Computed values

OH on Ir(111) in the presence of preadsorbed acac (3.1 ligands/nm²) (1.61 nm² cell, acac: acetylacetonate) was studied in r2SCAN+rVV10//rev-vdW-DF2 (remark: the same calculation in rev-vdW-DF2 missed its lab check on clean surfaces; the layer rearranges into a lower form than its reference; an adsorbed state may be short-lived; the layer has a lower arrangement that the search missed; the search may have missed a lower arrangement of the layer; the clean surface's cell may differ in width), where its change in adsorption energy from the clean surface (positive if weaker) equals 0.00 eV.
Within rev-vdW-DF2, Al(CH3)2Cl adsorbed on Al-terminated RuAl(100) precovered with 1.9 dmbd per nm² (1.61 nm² cell, dmbd: 2,3-dimethylbutadiene) (remark: this method missed its lab check on clean surfaces; the clean surface's cell may differ in width) is found to have a change in adsorption energy from the clean surface (positive if weaker) of 0.18 eV.
Within r2SCAN+rVV10//rev-vdW-DF2, CH3OH adsorbed on the (0001) face of ruthenium already covered with 1.3 cyclopentadienyl ligands per square nanometer (surface cell area 1.59 nm²) (remark: the same calculation in rev-vdW-DF2 missed its lab check on clean surfaces; the clean surface's cell may differ in width) is found to have a change in adsorption energy from the clean surface (positive if weaker) of 0.09 eV.
SiH3SiHSiH3 adsorbed on Si-terminated MnP-type RhSi(011) (axes b < a < c) precovered with 12.6 Si per nm² (1.58 nm² cell) was studied in rev-vdW-DF2 (remark: this method missed its lab check on clean surfaces; an adsorbate has partly split; the search may have missed a lower arrangement of the layer; the clean surface was searched harder than the layer), where its change in adsorption energy from the clean surface (positive if weaker) equals 0.94 eV.
Within rev-vdW-DF2, SiH2CH3 adsorbed on Co/Si-terminated CoSi(100) precovered with 0.6 iPr-dad per nm² (1.56 nm² cell, iPr-dad: 1,4-diisopropyl-1,4-diazabutadiene) (remark: this method missed its lab check on clean surfaces; the clean surface's cell may differ in width) is found to have a change in adsorption energy from the clean surface (positive if weaker) of -0.16 eV.
Within RPBE//rev-vdW-DF2, CH3O on Rh(211) in the presence of preadsorbed acac (1.7 ligands/nm²) (1.78 nm² cell, acac: acetylacetonate) (remark: the same calculation in rev-vdW-DF2 missed its lab check on clean surfaces; the clean surface's cell may differ in width) is found to have a change in adsorption energy from the clean surface (positive if weaker) of 0.10 eV.
SiH3Cl adsorbed on Si-terminated tetragonal MoSi2(112) precovered with 3.6 (Cp) per nm² (surface cell area 1.65 nm²) was studied in optB88-vdW//rev-vdW-DF2 (remark: the same calculation in rev-vdW-DF2 missed its lab check on clean surfaces; the search may have missed a lower arrangement of the layer; the clean surface's cell may differ in width), where its change in adsorption energy from the clean surface (positive if weaker) equals -0.01 eV.
Within optB88-vdW//rev-vdW-DF2, Al(CH3)3 adsorbed on Al-terminated γ-TiAl(110) precovered with 4.4 N(CH3)2 per nm² (1.37 nm² cell) (remark: the same calculation in rev-vdW-DF2 missed its lab check on clean surfaces; an adsorbed state may be short-lived; it may split as it lands; it binds differently on the clean surface) is found to have a change in adsorption energy from the clean surface (positive if weaker) of 0.35 eV.
Within rev-vdW-DF2, AlH(CH3)2_ad on the Al3Sc(111) facet terminated by both Al and Sc and already bearing Br adatoms at an areal density of 8.6 nm⁻² (surface cell area 1.16 nm²) (remark: this method missed its lab check on clean surfaces; an adsorbed state may be short-lived; it binds differently on the clean surface) is found to have a change in adsorption energy from the clean surface (positive if weaker) of 0.82 eV.
SiCl4 adsorbed on a Ni/Si-terminated NiSi(111) slab already carrying 1.9 dmap per nm² (1.54 nm² cell, dmap: 1-dimethylamino-2-propoxide) was studied in rev-vdW-DF2 (remark: this method missed its lab check on clean surfaces; the layer has a lower arrangement that the search missed; the clean surface's cell may differ in width), where its change in adsorption energy from the clean surface (positive if weaker) equals -0.05 eV.
OH adsorbed on Mo(110) precovered with 2.3 acac per nm² (1.75 nm² cell, acac: acetylacetonate) was studied in r2SCAN+rVV10//rev-vdW-DF2 (remark: the same calculation in rev-vdW-DF2 missed its lab check on clean surfaces; the layer rearranges into a lower form than its reference; the clean surface's cell may differ in width), where its change in adsorption energy from the clean surface (positive if weaker) equals 0.20 eV.
TiI4 on Si-terminated C54 TiSi2(111) with 17.6 preadsorbed H atoms per nm² (surface cell area 1.36 nm²) was studied in RPBE//rev-vdW-DF2 (remark: the same calculation in rev-vdW-DF2 missed its lab check on clean surfaces; the surface itself rearranges; it may split as it lands; an adsorbed state may be short-lived; the layer has a lower arrangement that the search missed; the search may have missed a lower arrangement of the layer; may include a further rebuilding of the surface; it binds differently on the clean surface), where its change in adsorption energy from the clean surface (positive if weaker) equals 0.39 eV.